{"formula": "amorphous GaZnO_x (Ga/Zn = 1/1)", "case": "Zn atom (bonded to 4 O; 3.74 Å from the defect) at an O vacancy with one H 4.0 Å away (charge -1; as H on metal; the missing O was bonded to 2 Ga and 2 Zn; the metals nearest to the vacant site are Ga at 1.3 Å, Zn at 1.8 Å, Zn at 2.1 Å, Zn at 3.2 Å and Zn at 3.4 Å)", "xc": "DFT-r2SCAN", "remark": "not checked against measurements; a learned potential made the glass; metals trap two of the electrons; without the cell's charged background, about 0.2 eV higher per unit of positive charge; with the core hole its sign may differ", "initial-state chemical shift of the Zn 1s binding energy from its mean in the defect-free film [eV]": -0.06, "defect-induced initial-state shift in the Zn 1s binding energy of the same atom [eV]": -0.03}
{"formula": "O on N's site with added H near the interface of Al2O3 on Al0.25Ga0.75N(0001)", "case": "Al2O3/Al0.25Ga0.75N interface 1, gallium-polar (0001) orientation of the Al0.25Ga0.75N, 3.6 Å into the Al0.25Ga0.75N", "xc": "DFT-r2SCAN", "remark": "one site in one model; this method missed its lab check", "r(N-H) at charge +2 [angstrom]": 1.011, "harmonic wavenumber of the N-H stretching vibration for charge state +2 [1/cm]": 3533, "anharmonically corrected N-H stretching frequency, q = +2 [1/cm]": 3393, "harmonic N-D stretch wavenumber at charge state +2 [1/cm]": 2581, "anharmonic ν(N-D), q = +2 [1/cm]": 2506}
{"formula": "wurtzite GaN", "sg": "P63mc", "case": "B on Ga's site next to Li on Ga's site, net spin 0 μB at charge 0 and 1 μB at charge -1", "xc": "HISS", "remark": "the same atoms are lower as another defect; a lower electronic state was found; one vibration describes it poorly; such values missed their lab check", "electron–phonon coupling strength (Huang–Rhys factor) in charge state 0, from the geometry of charge state -1": 32, "effective vibrational energy ħΩ of the charge 0 state along the 0/-1 configuration coordinate [meV]": 56, "effective vibrational energy ħΩ of the charge -1 state along the 0/-1 configuration coordinate [meV]": 57}
{"formula": "Zr_Si defect near the orthorhombic Hf0.5Zr0.5O2(100)/amorphous SiO2 interface", "case": "d = 1.1 Å from interface 1 into a-SiO2, local coordination 4 × O", "xc": "DFT-HSE06", "remark": "one site in one model; this method missed its lab check", "U_eff (q = 0) [eV]": 4.87}
{"formula": "thermal atomic layer deposition of RhAl on the Al/Rh-terminated RhAl(110) surface with [RhCl(CO)2]2 followed by AlI3 and then H2", "case": "doses: 10 Pa for 2 s then 100 Pa for 10 s then 100 Pa for 10 s, with 5 s purges", "xc": "a mean-field microkinetic model on rev-vdW-DF2 (worse than guessing on published processes)", "remark": "this model missed its lab check; growth from the precursor alone may be false; the model has no sink for the precursor's carbon, so any that stays limits growth; by-products leave only because the model's crowding weakens their binding; unlimited, CVD-like growth from an endless supply of gas; the amount may depend on the film's assumed reach", "net growth per cycle (GPC) of Al at 400 °C [atoms/nm²]": 180, "net growth per cycle (GPC) of Rh at 400 °C [atoms/nm²]": 180}
{"formula": "amorphous Si2N2O with 1.7 NH2, 3.4 OH and 3.4 NH per nm²", "case": "etch step (*NH)2(*O)SiF + HF(g) → (*NH)(*O)SiF2 + *NH2 (HF breaking the Si-N back bond, with a neighbouring group of the surface as the proton's relay), at a site where one Si atom starts bonded to F at 1.59, O at 1.64, N at 1.69, N at 1.71 Å, 1.18 nm² cell", "xc": "RPBE//r²SCAN+rVV10", "remark": "r2SCAN+rVV10 missed its lab check on barriers; its edge-sharing tetrahedra may be unusually reactive; one patch of a glass that a learned potential made; one site of one small amorphous model; the surface is metastable, as it has a lower form", "E_a from the adsorbed state [eV]": 1.50, "ΔE_TS (relative to the separated reactants) [eV]": 0.95, "reverse barrier [eV]": 1.63, "overall barrier (largest rise from any state to a later one) [eV]": 1.50}
{"formula": "NbC", "sg": "No. 225", "case": "chlorine interstitial defect (Cl_i), competing low-energy geometry, Cl_C plus the kicked-out C in an off-lattice position, Cl coordination: 6 Nb + 7 C, d(Cl–nearest ideal C site) = 0.12 Å", "xc": "PBEsol on rescaled r²SCAN geometries", "remark": "not checked against measurements; the small cell strains the interstitial, raising its energy", "relative energy E_rel with respect to the site most favoured by r2SCAN (Cl with 6 Nb and 6 C neighbours, host C pushed off its lattice site, no zero-point correction) [eV]": 0.50}
{"formula": "BN", "sg": "No. 216", "case": "defect pair of magnesium on the boron site and carbon on the boron site (Mg_B–C_B), charge -1, spin 1/2, about C1 symmetry, nucleus: C with 3 N at 1.40 to 1.48 Å, part of the defect and with the most spin", "xc": "DFT-HSE06", "remark": "this charge is never the stable one", "smallest-magnitude principal value of the ¹³C hyperfine tensor [MHz]": 165, "intermediate-magnitude principal value of the ¹³C hyperfine tensor [MHz]": 166, "largest-magnitude principal value of the ¹³C hyperfine tensor [MHz]": 382, "core spin-polarisation contribution to the ¹³C Fermi contact term [MHz]": -87.1}
{"formula": "H2F3⁻-induced Si–O bond scission in Si(CH3)2(OH)–OSiH3 (low-k OSG cluster model) in aqueous solution", "case": "1 M etchant, 3 more waters treated explicitly, associative channel", "xc": "ωB97M-V/SMD//B3LYP-D4", "remark": "this method missed its lab check; the change with temperature is unreliable", "Gibbs free energy barrier at 80 °C (largest rise from the reactants or any preceding minimum) [kJ mol⁻¹]": 84.6, "log₁₀(k_TST/s⁻¹) per bond (80 °C, [etchant] = 1 M)": 0.4}
{"formula": "amorphous phase of In-Ga-Zn-O with 1:1:4 cation stoichiometry", "case": "O vacancy holding one H (charge -1; with two electrons trapped on metals)", "xc": "DFT-r2SCAN", "remark": "not checked against measurements; a learned potential made the glass; without the cell's charged background, about 0.2 eV higher per unit of positive charge; with the core hole its sign may differ; most sites may ionize in a larger cell; some sites include a lasting rearrangement of the glass; most sites are probably less stable than at charge +1", "O 1s core-level shift ΔE_B in the initial-state approximation, averaged over all O within 4 Å of the defect and referenced to those atoms without the defect (mean value for 22 sites) [eV]": -0.08, "initial-state ΔE_B(O 1s) (mean for the defect's O neighbors within 4 Å, referenced to the same atoms in the defect-free cell, lowest of 22 sites) [eV]": -0.18, "initial-state O 1s BE shift (avg. over O within 4 Å of the defect vs. same atoms without it, max. of 22 sites) [eV]": 0.13}
{"formula": "monoclinic HfO2", "sg": "No. 14", "case": "defect pair of an oxygen monovacancy and aluminum on the hafnium site (V_O–Al_Hf), O site, CN = 4 (Hf), d_avg = 2.20 Å, M = 1 μB (q = 0), 0 μB (q = -1), metastable at q = 0", "xc": "DFT-r2SCAN", "remark": "the host also self-traps holes; such energies were too low in their lab check", "vertical photoluminescence energy for hole capture at charge -1 [eV]": 2.45, "vertical optical transition energy for hole ionization at q = 0 [eV]": 4.33}
{"formula": "amorphous phase of In-Ga-Zn-O with 1:2:1 cation stoichiometry", "case": "O atom (bonded to 1 In, 2 Ga and 1 Zn; 3.63 Å from the defect) at interstitial H (charge +1; as a hydroxyl; nearest metals Ga at 2.5 Å, Ga at 2.5 Å, Zn at 2.9 Å, In at 3.0 Å and In at 4.0 Å)", "xc": "DFT-r2SCAN", "remark": "not checked against measurements; a learned potential made the glass; includes a lasting rearrangement of the glass; without the cell's charged background, about 0.2 eV higher per unit of positive charge; with the core hole its sign may differ", "initial-state chemical shift of the O 1s binding energy from its mean in the defect-free film [eV]": 0.06, "defect-induced initial-state shift in the O 1s binding energy of the same atom [eV]": 0.16}
{"formula": "short-circuited TiN(111)/Pca2_1-HfO2(001)/TiN(111) heterostructure with each electrode terminated by its Ti plane", "case": "8 cation planes thick, rock-salt TiN strained to fit the film, abrupt single-domain model, polarization counted from cubic fluorite, with 1 O removed for each outermost cation at its top interface, polarized toward the top interface", "xc": "LDA on r²SCAN+rVV10 geometries", "remark": "not checked against measurements; an energy is sensitive to spin; includes any change in the interface's reconstruction", "formation energy of the O-deficient interface from the stoichiometric one, referenced to O2 at 0 K without correction [eV per O removed]": 5.76}
{"formula": "the (11-21)[1-100] symmetric tilt grain boundary in hcp Ru", "case": "pulled along its normal at 0 K with the lateral lattice held, 40-site bicrystal 4.7 Å across at its narrowest with boundaries 13 Å apart", "xc": "DFT-r2SCAN", "remark": "not checked against measurements", "ideal tensile strength change with respect to the single crystal strained the same way in a minimal cell [%]": -26.0}
{"formula": "amorphous ZrO2 on an amorphous Al2O3 substrate", "case": "O atom (bonded to 3 Zr at 2.05 to 2.11 Å; 2.3 Å from the defect's centre; 1.6 Å into the amorphous ZrO2 from the interface) at an O vacancy (charge -1; spin moment 1 μB; 1.9 Å into the amorphous ZrO2 from the interface) in a stack", "xc": "PBEsol ΔSCF on HSE06 geometries", "remark": "atoms' shifts narrowly missed their lab check; one small model of the interface; the mean of any spin-split line", "O 1s chemical shift relative to the same atom in the absence of the defect [eV]": -0.24}
{"formula": "Li-Al co-doped h-BN-like ZnO (4.17% Li, 4.17% Al of cation sites), constrained to be planar", "case": "stress-free, Zn44Li2Al2O48 SQS supercell, one configuration", "xc": "HSE06 on r²SCAN+rVV10 geometries", "remark": "not checked against measurements", "energy relative to the wurtzite phase [meV per formula unit]": 118.7}